Calculated properties

crystal, symmetry, case, method, remark, top optical phonon [cm-1]
ordered Sn0.25Si0.25Ge0.5, P3m1, -, DFT-PBE, without LO-TO splitting, 342
1T-HfSe2, P-3m1, P = 1 GPa, PET-OMat-S+D3(BJ) (machine-learned potential), without LO-TO splitting, 224
NbS2, -, isolated sheet, DFT-PBE, without LO-TO splitting, 393
MgScGaC2, P-4m2, -, DFT (r2SCAN), without LO-TO splitting, 544
L12 PdCo3, -, constrained to the PdCu3 lattice, DFT-PBEsol, without LO-TO splitting, 212
HfNb2CN2, P-3m1, -, MACE-MPA-0 (machine-learned potential), without LO-TO splitting, 515
SnSi2Ge3, I-4m2, under biaxial strain of -0.75% in the (001) plane, DFT-PBEsol, without LO-TO splitting, 387
HfSi3C4, P3m1, -, GFN1-xTB (tight binding), without LO-TO splitting, 846
Al4BiAs2Sb, R3m, -, MACE-MPA-0 (machine-learned potential), without LO-TO splitting, 339
ordered Mg0.5Hg0.5Te, P3m1, -, DFT-PBE, without LO-TO splitting, 230
B2 MgAg, -, -, DFT-PBEsol, without LO-TO splitting, 208
ZrGeTe, P4/nmm, "uniaxial ε_[001] = +2.4%, ε_⊥ = 0", PET-OMat-S+D3(BJ) (machine-learned potential), without LO-TO splitting, 230
LiInTe2, P-4m2, -, revPBE, without LO-TO splitting, 294
Hg4SeTe3, P-43m, -2.4% uniaxial strain along [111], Stillinger-Weber (force field), without LO-TO splitting, 200
Pt2CuAl, P4/mmm, +3.6% [001] uniaxial strain, MACE-MPA-0 (machine-learned potential), without LO-TO splitting, 233
FePt2, I4/mmm, constrained to the FeNi2 lattice, CHGNet 0.3.0 (machine-learned potential), without LO-TO splitting, 358